Calculated properties

Task: estimate the PBEsol result for an ordered Ta0.5Nb0.5W2(11-20) slab (P-3m1) (4.5 Å thick film).
Answer: density of electronic states g(E) within roughly 0.2 eV on either side of the Fermi level 1.109 states/eV per atom